Simulation summary

1. hexagonal ZrP in P63/mmc, (20-21) surface: DFT (r2SCAN) specific surface energy 1.49 J/m²
2. Al2LaSi2 in P-3m1, (0001) slab: DFT (r2SCAN) specific surface energy 0.90 J/m²